additional C atom in a-W64B20N16, one periodic cell, energetically preferred site, d(W) = 2.12, 2.12, 2.13, 2.13, 2.21, 2.21 Å
functional: r²SCAN
remark: a learned potential made the glass
C vibrational frequency (frozen host, lowest of three modes): 569 cm-1
middle of the three C normal-mode frequencies in a rigid host: 714 cm-1
carbon vibrational wavenumber in the fixed host (highest of three modes): 733 cm-1